[PBEsol on r2SCAN+rVV10 geometries] freestanding HfO₂ membrane with (101) faces and 6 cation layers, derived from the tetragonal P42/nmc polymorph, indexed on a 3.6 × 3.6 × 5.2 Å cell, with 2 H2O taken up on each face, doped with 2 N for O and 1 O vacancy per 45 Å² cell, dopants in the middle layers (remark: not checked against measurements): solution energy with NH₃ consumed and H₂O released = 2.293 eV per N